Simulation summary

| compound | symmetry | method | remark | conduction-band effective mass [m_0] |
|---|---|---|---|---|
| ScZrTiTaO8 | I-4, tetragonal | GGA-PBEsol | doubtful | 1.34 |
| ScIn3Ga2N6 | Cm | GGA-PBE | - | 0.12 |
| Na3LiBr2Cl2 | Cmm2, orthorhombic | GGA-PBE | - | 0.45 |
| Al4GaAs5 | Cm, monoclinic | LAK | - | 0.14 |
| Pb4GeSeTe4 | R3m, rhombohedral | GGA-PBE | doubtful | 0.13 |
| Ba3SrF4I4 | I4mm, tetragonal | GGA-PBE | - | 0.57 |
| SnGeSi2O8 | C2 | GGA-PBEsol | - | 0.58 |
| Ge2SnN4 | P2_1/m, monoclinic | GGA-PBEsol | - | 0.17 |
| Mg4S2TeSe | Pm | GGA-PBEsol | - | 0.23 |
| InAl2GaO6 | R3, rhombohedral | GGA-PBE | - | 0.33 |
| GeBiSbTe4 | R3m | GGA-PBEsol | doubtful | 0.13 |
| HfZrGe2O8 | P2, monoclinic | r²SCAN | - | 1.45 |